Simulation summary

Formula	System	Functional	Au-NH3 coordination bond length [angstrom]	Bond length R(Au–OH) [angstrom]	Length of the shortest Au–OH₂ bond [angstrom]	Greatest gold–oxygen bond length to an aqua ligand [angstrom]
aqueous [Au(NH3)(OH)(H2O)2]²⁺	square planar, singlet	B3LYP-D4/C-PCM with no outer waters	2.011	1.945	2.060	2.077